Calculated properties

ordered WS1.75Se0.25 (Pm), ε_biax = -0.8% in the (001) plane / GFN1-xTB (tight binding) / E_strain: 1.626 meV/atom / half-trace of the in-plane stress tensor (compression negative): -1.928 GPa
BC2N (P2221), under 6 GPa pressure / GW (G₀W₀@PBE) / calculated smallest direct gap: 3.558 eV